We ran r2SCAN+rVV10 on Sb$_{2}$As$_{2}$O$_{3}$Cl$_{6}$ (P$\bar{4}$) and found that its magnetic moment per atom is 0.00 μB/atom.
When Cs$_{2}$As$_{2}$P (Fmmm) is calculated with r2SCAN+rVV10, the magnetic moment per atom is 0.00 μB/atom.
When Tl2BrCl (R-3m) is calculated with r2SCAN+rVV10, the magnetic moment per atom is 0.00 μB/atom.
When sodium hydroxide (Cmc2$_{1}$) is calculated with GGA-PBEsol, the magnetic moment per atom is 0.00 μB/atom.
We ran r²SCAN on SrCeN$_{2}$ (R$\bar{3}$m) and found that its magnetic moment per atom is 0.00 μB/atom.
When metaboric acid (P1) is calculated with r²SCAN, the magnetic moment per atom is 0.00 μB/atom.
When Sb$_{4}$Te$_{2}$Se (R$\bar{3}$m) is calculated with DFT-LDA, the magnetic moment per atom is 0.00 μB/atom.
When Pd$_{4}$AgCdP (P4/mmm) is calculated with GGA-PBEsol, the magnetic moment per atom is 0.00 μB/atom.
We ran r2SCAN+rVV10 on K2HfSe3 (P-31m) and found that its magnetic moment per atom is 0.00 μB/atom.
We ran r2SCAN+rVV10 on NaAgTe6 (P4/mmm) and found that its magnetic moment per atom is 0.00 μB/atom.
We ran r²SCAN on Bi$_{2}$CdS$_{4}$ (C2/m) and found that its magnetic moment per atom is 0.00 μB/atom.
We ran r2SCAN+rVV10 on Cs2SrCdBr6 (I4/m) and found that its magnetic moment per atom is 0.00 μB/atom.